{"compound": "half-Heusler BiNiSc", "method": "CHGNet 0.3.0 (machine-learned potential)", "V/N [Å3/atom]": 20.5}